DFT results

- CO adsorbed on bare MgO(100), coverage 0.71 per nm², intact: ωB97M-V//r²SCAN+rVV10 E_ads (negative for stable adsorption) -0.23 eV
- loss of one O atom from adsorbed WO2Br2 to the W(110) surface, leaving WOBr2* and O*: harmonic transition-state theory on rev-vdW-DF2 (remark: this method missed its lab check on barriers; the barrier may be far too high, as the path may not begin at the reactant's lowest pose; no saddle, as the path falls straight to the products; further bonds break past the saddle) log10 of the reverse rate constant in s⁻¹ at 300 °C, per site at unit coverages 6.5, log10 of the reactive sticking coefficient at 300 °C 0.0
- monoclinic zirconium oxide, interstitial C atom (C(i)), charge +1, spin 1/2, about C1 symmetry, nucleus: Zr with 7 O at 2.07 to 2.37 Å and 1 C at 2.34 Å, 2.34 Å from the atom with the most spin: PBEsol on HSE06 geometries (remark: this charge is never the stable one; the isotropic part is numerically unsure by about 3 MHz; the isotropic part lacks core polarization) isotropic component of the ⁹¹Zr hyperfine tensor 7.64 MHz
- a-InGaO (In:Ga = 1:1), In atom (bonded to 5 O at 2.03 to 2.31 Å), defect-free, melt-quenched sample 4: HSE06 on r²SCAN geometries (remark: such values missed their lab check, which had only other elements; a learned potential made the glass) QCC C_Q for In-115 -385 MHz